{"formula": "titanium", "sg": "Im-3m", "xc": "GFN1-xTB (tight binding)", "total energy relative to the hexagonal close-packed (A3) phase [meV atom⁻¹]": 131.9}